Within rev-vdW-DF2, SiH3Cl adsorbed on Si-terminated HfSi(210) (axes b < c < a) is found to have a minimum adsorbate–surface Si–Hf distance of 2.66 angstrom, a shortest Si-Si bond length at the adsorbate/surface interface of 2.87 angstrom, a minimum adsorbate–surface H–Hf distance of 1.96 angstrom, a minimum adsorbate–surface Cl–Hf distance of 2.78 angstrom, a longest Si-H bond length in the adsorbate of 1.64 angstrom and a silicon–chlorine bond length in the adsorbate of 2.30 angstrom.